Calculated properties

Calculations on SnIr4Sr2Sb3 (#115) with r2SCAN-L yield a density of states N(E) averaged over approximately EF ± 0.4 eV of 0.557 states/eV per atom.